{"formula": "a single Co adatom on one layer of pseudomorphic Pd on Cu(111)", "xc": "r²SCAN+rVV10", "remark": "a lower site may have been missed; the adatom is metastable, as it's lower once it enters or rearranges the surface; the adatom is partly embedded, or the surface buckles under it; the added element's arrangement is assumed", "shortest distance to an Pd atom at the most stable adsorption site [angstrom]": 2.46, "perpendicular height over the clean surface's highest atom, in the most favorable site [angstrom]": 2.17, "Bader charge at the preferred adsorption site [e]": 0.48, "abs(ms) of the adatom from Hirshfeld partitioning, lowest-energy adsorption site [μB]": 2.54}